First-principles data

Formula	Space group	Case	Method	Calculated E_gap [eV]	experiment
Ti6SnPb	F4132	2 + 2 superlattice	HSE06	0.00	-
VSe2H	-	sheet, two layers, turned 180°, Se over Se	HISS	2.13	-
B2 VRu	#221	-	vdW-DF-cx	0.00	band gap = 0 eV (CsCl type, a metal, no gap)
LaCmBr6	#174	-	PBE0-1/3	5.71	-
ZrNbC	#156	1/1 SL	SCAN+rVV10	0.00	-
ZrTiPt2Ni2Cd2	#115	2/2 SL	AM05	0.00	-
SrPb2	#164	-	HSE06	0.00	-
zirconium monosulfide	#194	-	WC	0.00	ZrS (NaCl type, Fm-3m): band gap = 0 eV (a metal, no gap)
NbSe2	R-3m	-	GFN1-xTB (tight binding)	0.00	NbSe2 (P63/mmc): band gap = 0 eV (a metal, no gap)
Ba2Cd	#139	-	PBEsol+D3(BJ)	0.00	-
alpha-TiAu	-	-	HSE06	0.00	-
Fe2CoNi4W	#123	2/2 SL	PBEsol	0.00	-